aqueous oxidation of the Si-Si bond of SiH2(OH)-SiH2PH2 (a cluster model of phosphorus-doped silicon) by peracetic acid, 3 further explicit waters, etchant at 1 mol/L, multistep oxidation by PBE0-D3(BJ)/SMD//B3LYP-D4 (remark: this method missed its lab check) → relative Gibbs energy of the pre-reactive complex (25 °C, separated reactants as zero) 13.7 kJ/mol, ΔG of the adduct intermediate with respect to the separate reactants at 25 °C 70.7 kJ/mol, Gibbs free energy of TS2 (Si–O bond formation, Si–Si and O–O bond cleavage) relative to the separated reactants at 25 °C 73.8 kJ/mol, ΔGPC relative to isolated reactants (T = 25 °C) -500.3 kJ/mol
B–O hydrolysis assisted by H3PO4(aq) in borosilicate glass modeled as the B(OH)F–OSi(OH)3 cluster, 3 further explicit waters, etchant at 1 mol/L, associative path by PBE0-D3(BJ)/SMD//B3LYP-D4 (remark: this method missed its lab check) → relative Gibbs energy of the pre-reactive complex (25 °C, separated reactants as zero) 2.7 kJ/mol, G(TS1) − G(separated reactants) for B–O formation at 25 °C 25.8 kJ/mol, Gibbs free energy of the first intermediate (adduct) relative to the separated reactants at 25 °C -6.0 kJ/mol, ΔG of the second intermediate vs. separated reactants (adduct, 25 °C) 8.2 kJ/mol, ΔG(isolated reactants → TS3) at 25 °C with B-O bond breaking and H transfer in TS3 41.9 kJ/mol, ΔGPC relative to isolated reactants (T = 25 °C) 12.7 kJ/mol
the aqueous cleavage of the Si-N bond of SiCl(OH)2-NHSiH3 (a cluster model of nitride with leftover Cl) by HF, 3 further explicit waters, etchant at 1 mol/L, associative path by PBE0-D3(BJ)/SMD//B3LYP-D4 (remark: this method missed its lab check) → relative Gibbs energy of the pre-reactive complex (25 °C, separated reactants as zero) 14.4 kJ/mol, free energy of TS1 with respect to the isolated reactants at 25 °C (Si–F formation with 2 H transfers) 44.7 kJ/mol, Gibbs free energy of the first intermediate (adduct) relative to the separated reactants at 25 °C 16.1 kJ/mol, ΔG of the second intermediate vs. separated reactants (adduct, 25 °C) -11.1 kJ/mol, Gibbs energy ΔG of the Si–N bond-breaking transition state TS3 at 25 °C referenced to infinitely separated reactants 6.4 kJ/mol, ΔGPC relative to isolated reactants (T = 25 °C) -42.5 kJ/mol
the aqueous cleavage of the Si-O bond of Si(OSiH3)2(OH)-OSiH3 (a cluster model of SiO2) by water (helped by NH3), 3 further explicit waters, etchant at 1 mol/L, associative path by PBE0-D3(BJ)/SMD//B3LYP-D4 (remark: this method missed its lab check) → relative Gibbs energy of the pre-reactive complex (25 °C, separated reactants as zero) 8.3 kJ/mol, Gibbs free energy of the first transition state (Si-O bond formation and H transfer) relative to the separated reactants at 25 °C 57.1 kJ/mol, ΔG of the adduct intermediate with respect to the separate reactants at 25 °C 33.7 kJ/mol, ΔG of TS2 vs. separated reactants (Si–O cleavage, 25 °C) 54.6 kJ/mol, ΔGPC relative to isolated reactants (T = 25 °C) 11.8 kJ/mol
aqueous etch step in which H2O, aided by the H2PO4⁻ ion, breaks the Si-O bond of the SiO2 model cluster SiF3-OSi(OH)3, 3 further explicit waters, etchant at 1 mol/L, associative path by LC-ωPBE-D3(BJ)/SMD//B3LYP-D4 (remark: this method missed its lab check) → relative Gibbs energy of the pre-reactive complex (25 °C, separated reactants as zero) -2.7 kJ/mol, Gibbs free energy of the first intermediate (adduct) relative to the separated reactants at 25 °C -12.3 kJ/mol, ΔG of the second intermediate vs. separated reactants (adduct, 25 °C) -28.2 kJ/mol, Int3 adduct free energy vs. free reactants (25 °C) 14.1 kJ/mol, Gibbs free energy change at 25 °C on going from the separated reactants to transition state 4 (breaking of the Si-O bond) 20.6 kJ/mol, ΔGPC relative to isolated reactants (T = 25 °C) 0.1 kJ/mol
the aqueous cleavage of the Si-N bond of Si(NH2)2(OH)-N(SiH3)2 (a cluster model of silicon nitride) by HF, 3 further explicit waters, etchant at 1 mol/L, associative path by PBE0-D3(BJ)/SMD//B3LYP-D4 (remark: this method missed its lab check) → relative Gibbs energy of the pre-reactive complex (25 °C, separated reactants as zero) -10.0 kJ/mol, G(TS1) − G(separated reactants) for Si–F formation at 25 °C 17.0 kJ/mol, Gibbs free energy of the first intermediate (adduct) relative to the separated reactants at 25 °C -29.1 kJ/mol, ΔG of TS2 vs. separated reactants (H transfer, 25 °C) 1.2 kJ/mol, ΔG of the second intermediate vs. separated reactants (adduct, 25 °C) 1.6 kJ/mol, Gibbs free energy of TS3 (Si–O bond formation with H transfer) relative to the separated reactants at 25 °C 19.1 kJ/mol
the aqueous cleavage of the Si-N bond of Si(OH)3-N(SiH3)2 (a cluster model of silicon nitride) by H2PO4⁻, 3 further explicit waters, etchant at 1 mol/L, associative path by ωB97M-V/C-PCM//B3LYP-D4 (remark: this method missed its lab check) → relative Gibbs energy of the pre-reactive complex (25 °C, separated reactants as zero) 1.9 kJ/mol, G(TS1) − G(separated reactants) for Si–O formation at 25 °C 31.6 kJ/mol, Gibbs free energy of the first intermediate (adduct) relative to the separated reactants at 25 °C 29.5 kJ/mol, ΔG of TS2 vs. separated reactants (H transfer, 25 °C) 63.3 kJ/mol, ΔG of the second intermediate vs. separated reactants (adduct, 25 °C) 19.7 kJ/mol, Gibbs energy ΔG of the Si–N bond-breaking transition state TS3 at 25 °C referenced to infinitely separated reactants 18.9 kJ/mol
breaking of the Si–H bond in SiH3-H by aqueous HF2⁻, 3 further explicit waters, etchant at 1 mol/L, associative path by ωB97M-V/SMD//B3LYP-D4 (remark: this method missed its lab check) → relative Gibbs energy of the pre-reactive complex (25 °C, separated reactants as zero) 24.8 kJ/mol, free energy of TS1 with respect to the isolated reactants at 25 °C (Si–F formation with 2 H transfers) 69.5 kJ/mol, ΔG of the adduct intermediate with respect to the separate reactants at 25 °C 62.6 kJ/mol, Gibbs free energy of TS2 (Si–H bond cleavage with H transfer) relative to the separated reactants at 25 °C 68.3 kJ/mol, ΔGPC relative to isolated reactants (T = 25 °C) -66.6 kJ/mol
aqueous cleavage of the Si-O bond of Si(CH3)3-OSiH3 (a cluster model of a low-k organosilicate) by water (helped by F⁻), 3 further explicit waters, etchant at 1 mol/L, direct path with no adduct by PBE0-D3(BJ)/SMD//B3LYP-D4 (remark: this method missed its lab check) → relative Gibbs energy of the pre-reactive complex (25 °C, separated reactants as zero) 32.9 kJ/mol, Gibbs energy of the transition state relative to the separated reactants (Si-O forms, Si-O breaks and H transfer, 25 °C) 117.0 kJ/mol, ΔGPC relative to isolated reactants (T = 25 °C) 31.6 kJ/mol
HF2⁻ attack on a SiH3-GeH3 cluster representing SiGe with Si–Ge bond rupture in aqueous medium, 3 further explicit waters, etchant at 1 mol/L, associative path by r2SCAN-D4/SMD//B3LYP-D4 (remark: this method missed its lab check) → relative Gibbs energy of the pre-reactive complex (25 °C, separated reactants as zero) 28.8 kJ/mol, G(TS1) − G(separated reactants) for Si–F formation at 25 °C 57.1 kJ/mol, Gibbs free energy of the first intermediate (adduct) relative to the separated reactants at 25 °C 50.9 kJ/mol, relative Gibbs energy ΔG of INT2 (bond cleaved, incoming group bound to the central atom, 25 °C, separated reactants as zero) 65.2 kJ/mol, Gibbs free energy change at 25 °C from the separated reactants to the third transition state (2 H transfers) 73.3 kJ/mol, ΔGPC relative to isolated reactants (T = 25 °C) -51.8 kJ/mol
aqueous cleavage of the Si-O bond of Si(OSiH3)2(CH3)-OSiH3 (a cluster model of a low-k organosilicate) by water (helped by NH4⁺), 3 further explicit waters, etchant at 1 mol/L, associative path by ωB97M-V/SMD//B3LYP-D4 (remark: this method missed its lab check) → relative Gibbs energy of the pre-reactive complex (25 °C, separated reactants as zero) 34.6 kJ/mol, free energy of TS1 with respect to the isolated reactants at 25 °C (Si–O formation with 2 H transfers) 119.9 kJ/mol, ΔG of the adduct intermediate with respect to the separate reactants at 25 °C 105.6 kJ/mol, ΔGPC relative to isolated reactants (T = 25 °C) 40.7 kJ/mol
aqueous cleavage of the Si-Si bond of SiH2(OH)-SiH2PH2 (a cluster model of phosphorus-doped silicon) by water, 3 further explicit waters, in pure water, direct path with no adduct by ωB97M-V/C-PCM//B3LYP-D4 (remark: this method missed its lab check) → relative Gibbs energy of the pre-reactive complex (25 °C, separated reactants as zero) 15.2 kJ/mol, Gibbs energy change ΔG at 25 °C on going from the separate reactants to the first transition state (in which Si–O forms, Si–Si breaks and H is transferred) 112.0 kJ/mol, ΔG of the intermediate vs. separated reactants (bond broken, new group bound to the center, 25 °C) 85.1 kJ/mol, ΔG of TS2 vs. separated reactants (H transfer, 25 °C) 87.3 kJ/mol, ΔGPC relative to isolated reactants (T = 25 °C) -86.1 kJ/mol
HF2⁻ attack on a Si(GeH3)(OH)2-GeH3 cluster representing SiGe with Si–Ge bond rupture in aqueous medium, no further explicit waters, etchant at 1 mol/L, associative path by PBE0-D3(BJ)/SMD//B3LYP-D4 (remark: this method missed its lab check; with so few waters the separated reactants lie too high, so the etchant seems too reactive) → relative Gibbs energy of the pre-reactive complex (25 °C, separated reactants as zero) -3.9 kJ/mol, G(TS1) − G(separated reactants) for Si–F formation at 25 °C 41.2 kJ/mol, Gibbs free energy of the first intermediate (adduct) relative to the separated reactants at 25 °C 19.6 kJ/mol, ΔG of TS2 vs. separated reactants (Si–Ge cleavage, 25 °C) 25.1 kJ/mol, relative Gibbs energy ΔG of INT2 (bond cleaved, incoming group bound to the central atom, 25 °C, separated reactants as zero) 13.7 kJ/mol, Gibbs free energy change at 25 °C from the separated reactants to the third transition state (2 H transfers) 10.0 kJ/mol
Si-Cl bond scission by HF in the halogen-etched Si model cluster Si(SiH3)3-Cl in water, 3 further explicit waters, etchant at 1 mol/L, associative path by LC-ωPBE-D3(BJ)/SMD//B3LYP-D4 (remark: this method missed its lab check) → relative Gibbs energy of the pre-reactive complex (25 °C, separated reactants as zero) 26.7 kJ/mol, G(TS1) − G(separated reactants) for Si–F formation at 25 °C 31.3 kJ/mol, ΔG of the adduct intermediate with respect to the separate reactants at 25 °C 25.0 kJ/mol, ΔGPC relative to isolated reactants (T = 25 °C) 1.3 kJ/mol
Ge–H bond-breaking reaction of GeH(SiH3)2–H, a cluster model for SiGe, with OH⁻(aq), 3 further explicit waters, etchant at 1 mol/L, direct path with no adduct by ωB97M-V/SMD//B3LYP-D4 (remark: this method missed its lab check) → relative Gibbs energy of the pre-reactive complex (25 °C, separated reactants as zero) 33.9 kJ/mol, free energy barrier measured from the isolated reactants at 25 °C for forming Ge–O and breaking Ge–H with H transfer 125.5 kJ/mol, ΔGPC relative to isolated reactants (T = 25 °C) 24.5 kJ/mol
rupture of the Si–O linkage of Si(OH)F2-OSiH3 (a molecular model of SiO2) on attack by HF together with HCl in water, 3 further explicit waters, etchant at 1 mol/L, its parts already together, associative path by ωB97M-V/SMD//B3LYP-D4 (remark: this method missed its lab check) → relative Gibbs energy of the pre-reactive complex (25 °C, separated reactants as zero) 21.1 kJ/mol, Gibbs free energy of the first transition state (Si-F bond formation and H transfer) relative to the separated reactants at 25 °C 45.3 kJ/mol, ΔG of the adduct intermediate with respect to the separate reactants at 25 °C 24.6 kJ/mol, G_rel of transition state 2 (H transfer and Si–O bond rupture, 25 °C, zero at the isolated reactants) 39.1 kJ/mol, ΔGPC relative to isolated reactants (T = 25 °C) 16.4 kJ/mol